First-principles data

Calculations on a (110)-oriented film of ScSbSe (about 11 Å thick (on the ordered crystal's own axes), with Y for the outermost Sc) with r2SCAN meta-GGA yield a DOS near EF (about ±0.2 eV) of 0.377 states/eV per atom.
With DFT-LDA, we obtain for the (11-20) surface plane of Y2PTe (P63/mmc) (8.1 Å film) a DOS near EF (about ±0.2 eV) of 0.516 states/eV per atom.